HSE12 run on orthorhombic GaAlCd2Ti2Hf2 in Pmm2, no. 25 finished: density of states within about 0.4 eV of the Fermi level = 0.568 states/eV per atom
PET-MAD-S 1.6 (machine-learned potential) run on cubic ZnAu2Sc in Fm-3m, no. 225 finished: shear modulus (Hill average) = 24.20 GPa, Young's modulus (Hill average) = 67.46 GPa, elastic constant C11 = 121.7 GPa, elastic constant C12 = 98.48 GPa, elastic constant C44 = 39.40 GPa, Poisson's ratio (Hill average) = 0.394
SevenNet-l3i5 (machine-learned potential) run on GaBP2 in P3m1 finished: bulk modulus = 94 GPa
GGA-PBEsol run on orthorhombic MgPbF4 in Cmcm, no. 63 (remark: doubtful) finished: hole mass (harmonic mean over directions) = 1.732 m_e